Formula  Space group  Case  Functional  Remark  Result
cubic rhodium nickel phosphide (RhNiP)  F-43m  -  PET-OMat-S (machine-learned potential)  -  mean atomic volume 13.1 Å^3/atom
tetragonal CaNNbO2  P4mm  -  r2SCAN  -  ρ 4.334 g/cm3; average nearest-neighbour interatomic distance 2.006 angstrom; unit-cell parameter a 3.823 angstrom; c-axis length 4.693 angstrom; average of the 12 shortest interatomic distances from the Ca site 2.892 angstrom
BaCaZn2Ge2  P-3m1  -  PBEsol  -  ν (Hill average) 0.205; polycrystalline longitudinal sound velocity 4.264 km s⁻¹; transverse sound velocity v_t of the polycrystalline aggregate 2.597 km s⁻¹; Debye temperature from elastic wave velocities 298.2 K
trigonal bismuth gallium aluminum arsenide (BiGa2Al3As6)  P3m1  -  PBEsol  without LO-TO splitting  highest phonon wavenumber at q = 0 (without LO–TO splitting) 353 1/cm
cubic TiCrNiAl intermetallic  F-43m  -1.2% uniaxial deformation along [001]  HSE06  -  largest atomic spin magnetic moment 3.759 μ_B; ΔE vs. the undeformed cell 0.655 meV/atom; applied uniaxial stress (σ > 0 for tension) -1.265 GPa
tetragonal HfTi2Zn intermetallic  P4/mmm  -  PET-MAD-S 1.6 (machine-learned potential)  -  minimum optical phonon frequency ω_min at the Γ point (imaginary modes negative) 135.9 1/cm
orthorhombic CN3Nb2Ta2  Pmm2  -  MGGAC  -  average DOS within approximately ±0.2 eV of the Fermi level 0.418 states/eV per atom
AlIn3P3Sb  Pm  -1.2% uniaxial strain along [100]  PBE0  -  computed energy band gap 1.57 eV
BeZnSe2  R3m  +3% uniaxial strain along [0001]  PBEsol  -  ΔE vs. the undeformed cell 6.498 meV/atom; applied uniaxial stress (σ > 0 for tension) 3.738 GPa
La2CoGe  R3m  -  PET-OMat-S (machine-learned potential)  -  minimum optical phonon frequency ω_min at the Γ point (imaginary modes negative) 58.51 1/cm
trigonal indium gallium aluminum antimonide (InGaAlSb3)  P3m1  -  PBEsol  -  mean atomic volume 30.7 Å^3/atom
rhombohedral CaClNSr  R3m  -  r2SCAN  doubtful: two programs disagree under PBEsol  optical birefringence (extraordinary minus ordinary) -0.088
trigonal BiFTe  P3m1  -  HSE06+D3  -  mean atomic volume 25.5 Å^3/atom
trigonal rubidium rhodium sulfide (RbRhS2)  P-3m1  -  r2SCAN  -  static dielectric constant κ 10.8
trigonal ReS2Se2Ta  P3m1  -  HSE06+D3(BJ)  -  average DOS within approximately ±0.2 eV of the Fermi level 0.512 states/eV per atom
rhombohedral Ge2La2Se  R-3m  under 6 GPa  HSE06  -  mean atomic volume 24.0 Å^3/atom